Calculated properties

WC run on hexagonal HfB₂ finished: electronic density of states near the Fermi level (within about 0.4 eV) = 0.101 states/eV per atom
hybrid DFT (HSE06) run on Ta10VCr [C2/m] finished: electronic density of states near the Fermi level (within about 0.4 eV) = 0.946 states/eV per atom
r2SCAN+rVV10 run on TiV₂Co₆Sn₃ [Immm, orthorhombic], at 4 GPa finished: electronic density of states near the Fermi level (within about 0.4 eV) = 0.409 states/eV per atom, electron spin polarization in an energy window around EF = 96.99 %, max. atomic spin moment ms = 1.210 μ_B
hybrid DFT (HSE06) run on Ti₃InO [Pm-3m, cubic] finished: electronic density of states near the Fermi level (within about 0.4 eV) = 0.491 states/eV per atom, electron spin polarization in an energy window around EF = 22.33 %, max. atomic spin moment ms = 0.944 μ_B
DFT (r2SCAN) run on Mg2CdSc6In3 [C2/m], -1.2% biaxial strain in the (100) plane finished: electronic density of states near the Fermi level (within about 0.4 eV) = 0.793 states/eV per atom, energy relative to the unstrained structure = 2.423 meV atom⁻¹, avg. in-plane stress (+ = tension) = -1.480 GPa
WC run on Zr3As4 [I-43d] finished: electronic density of states near the Fermi level (within about 0.4 eV) = 0.272 states/eV per atom
DFT (PBEsol) run on Zr₆PtBi₂ [P-62m, hexagonal] finished: electronic density of states near the Fermi level (within about 0.4 eV) = 0.746 states/eV per atom, shear modulus (VRH average) = 59.63 GPa, polycrystalline Young's modulus (Hill) = 153.4 GPa, C11 = 198.0 GPa, C12 = 90.90 GPa, C13 = 83.11 GPa
r2SCAN+rVV10 run on TiNb3S5Se3 [P3m1] finished: electronic density of states near the Fermi level (within about 0.4 eV) = 0.484 states/eV per atom, shear modulus (VRH average) = 25.25 GPa, polycrystalline Young's modulus (Hill) = 63.37 GPa, C11 = 143.7 GPa, C12 = 35.07 GPa, C13 = 11.54 GPa
AM05 run on Mg3Y6Al2In [Immm] finished: electronic density of states near the Fermi level (within about 0.4 eV) = 0.648 states/eV per atom
DFT (r2SCAN) run on AgInSb [Ima2, orthorhombic] (remark: doubtful: the k-mesh, or the interpolation on it, may be too coarse) finished: electronic density of states near the Fermi level (within about 0.4 eV) = 0.385 states/eV per atom
hybrid DFT (HSE06) run on CuPb₂As₃ [Cc, monoclinic], (010)-plane biaxial strain: -1.5% finished: electronic density of states near the Fermi level (within about 0.4 eV) = 0.109 states/eV per atom, energy relative to the unstrained structure = 3.997 meV atom⁻¹, avg. in-plane stress (+ = tension) = -1.520 GPa
DFT (PBEsol) run on ordered TiTa₀.₅Nb₀.₅Cu₄ [C2/m, monoclinic], (010)-plane biaxial strain: +1% finished: electronic density of states near the Fermi level (within about 0.4 eV) = 0.441 states/eV per atom, energy relative to the unstrained structure = 2.952 meV atom⁻¹, avg. in-plane stress (+ = tension) = 3.615 GPa